Simulation summary

the Σ3 (11-1)/(-1-15)[1-10] asymmetric tilt grain boundary in fluorite NiSi2; RPBE (remark: not checked against measurements; the cut leaves faces that lie above the crystal's plain ones); W_sep 1.88 J/m²
Σ85 (920)[001] symmetric tilt grain boundary in fcc Al; RPBE (remark: not checked against measurements); W_sep 1.34 J/m²
the Σ43 (761)[-111] symmetric tilt grain boundary in fcc Cu; PBEsol (remark: not checked against measurements); W_sep 3.19 J/m²
Σ13 (31-40) twin boundary in WC-type MoP; RPBE (remark: not checked against measurements); W_sep 3.09 J/m²